Compound, Symmetry, Case, Method, N(E) within ~0.4 eV of EF [states/eV per atom]
Al4CoCu2Ir, Cmm2, -, LDA, 0.110
W2ReO9, Cmmm, "P substituting for O (site 1 of 4), 1 in 18", PBEsol, 0.076